orthorhombic Rb₃PdO₂ in Pnnm; r²SCAN+rVV10; electron DOS mass m_de: 14 m_e; CB effective density of states at room temperature: 1.3e+21 cm^-3; gap to the next-higher conduction band in the same spin channel: 0.00 eV; effective mass of holes: 9.6 m_e; m_dh*: 10 m_e; effective DOS N_v (T = 300 K): 8.5e+20 cm^-3
IrCu3 in R-3m; DFT (r2SCAN); 5d-projected local density of states at the Fermi level per eV per iridium atom: 1.20; 3d-projected local density of states at the Fermi level per eV per copper atom: 0.13
ZrTaAl2 in Pnma; DFT (r2SCAN); interband imaginary permittivity ε″ at 0.5 eV: 57; interband imaginary permittivity ε″ at 0.75 eV: 41; interband imaginary permittivity ε″ at 1 eV: 31; interband imaginary permittivity ε″ at 1.25 eV: 30; interband imaginary permittivity ε″ at 1.5 eV: 25; interband imaginary permittivity ε″ at 2 eV: 19
monoclinic TlCu₂F₄ in C2/c; r²SCAN+U; magnetization M: 0.00 μB per atom
monoclinic Sr₃CaRh in C2/m; DFT (r2SCAN); mean Bader effective charge Q_B of Sr: 0.84 e; mean Bader effective charge Q_B of Ca: 0.45 e; mean Bader effective charge Q_B of Rh: -2.98 e
tetragonal CaLa₄Au₅ in P4/mmm; DFT (r2SCAN); intensity reflection coefficient at 450 nm: 42 %; intensity reflection coefficient at 550 nm: 67 %; intensity reflection coefficient at 633 nm: 60 %; intensity reflection coefficient at 650 nm: 60 %
tetragonal Ca₂Pd₄Sn₃As in P4̄m2; DFT (r2SCAN); interband imaginary permittivity ε″ at 0.5 eV: 72; interband imaginary permittivity ε″ at 0.75 eV: 57; interband imaginary permittivity ε″ at 1 eV: 38; interband imaginary permittivity ε″ at 1.25 eV: 24; interband imaginary permittivity ε″ at 1.5 eV: 15; interband imaginary permittivity ε″ at 2 eV: 8.7
cubic Fr₂TlSbI₆ in Fm3̄m; r²SCAN+rVV10; formation energy per atom: -1.00 eV/atom